DFT results

CsSb<sub>4</sub>F<sub>13</sub> [C2] by r2SCAN -> formation energy from the elements -2.59 eV per atom
TlCN [R3m] by r2SCAN -> net magnetic moment μ 0.00 μ_B/atom
PbNi2I3Cl3 [P3] by r²SCAN+rVV10 -> ρ 5.08 g cm⁻³, E<sub>hull</sub> (compound itself excluded from the hull) 106 meV/atom, cohesive energy 3.12 eV per atom
In2P2S6 [R3] by r²SCAN+rVV10 -> theoretical band gap E<sub>g</sub> 1.00 eV